{"formula": "MgO", "case": "point defect Crᵢ", "xc": "DFT-r2SCAN", "remark": "a lower state may be missing", "local moment on the Cr atom (charge +1, in its PAW sphere) [μB]": 3.56, "local moment on the Cr atom (charge 0, in its PAW sphere) [μB]": 3.00}
{"formula": "quartz (SiO₂)", "sg": "No. 154", "case": "point defect Crᵢ", "xc": "DFT-r2SCAN", "remark": "a lower state may be missing", "local moment on the Cr atom (charge +2, in its PAW sphere) [μB]": 3.42, "local moment on the Cr atom (charge +1, in its PAW sphere) [μB]": 3.88, "local moment on the Cr atom (charge 0, in its PAW sphere) [μB]": 3.41, "local moment on the Cr atom (charge -2, in its PAW sphere) [μB]": 3.18}
{"formula": "tetragonal BaTiO3", "sg": "P4mm", "case": "Cr on Ba's site", "xc": "DFT-r2SCAN", "remark": "the perfect host is probably unstable at 0 K", "local moment on the Cr atom (charge 0, in its PAW sphere) [μB]": 3.23}
{"formula": "corundum-type Ga₂O₃", "case": "point defect Cr_Ga", "xc": "DFT-r2SCAN", "local moment on the Cr atom (charge 0, in its PAW sphere) [μB]": 2.64}